Calculated properties

hydroxylated α-cristobalite SiO₂(101) with 4.9 single silanols per nm², reaction O-Mn(iPr-amd)* + NH3 → O-Mn(NH2)* + HiPr-amd (co-reactant's ligand exchange; following O-H* + Mn(iPr-amd)2 → O-Mn(iPr-amd)* + HiPr-amd; the grafted Mn is bonded to one O and one OH of the surface; iPr-amd = N,N'-diisopropylacetamidinato), lateral cell area of 1.63 nm² | r²SCAN+rVV10 (remark: not checked against measurements; includes a rearrangement after desorption; other bonds change too) | E_des of the gaseous product: -0.04 eV
Si(001)-2×1 with Cl termination, reaction P(SiH3)3(g) + Cl* → P(SiH3)2* + SiH3Cl(g) (exchange with a surface group; the two bonds swap partners) at a surface Si atom, lateral cell size 2.36 nm² | RPBE//r²SCAN+rVV10 (remark: not checked against measurements; includes a rearrangement after desorption) | desorption energy E_des of the gaseous product: -1.54 eV